{"formula": "overall ALD reaction MoF₆(g) + 3 CH₃CH₂OH(g) → Mo(s) + 3 CH₃CHO(g) + 6 HF(g)", "xc": "ωB97M(2) with measured sublimation enthalpies", "remark": "the same calculation in ωB97M-V missed its lab check", "reaction enthalpy at 298 K [eV]": 2.01}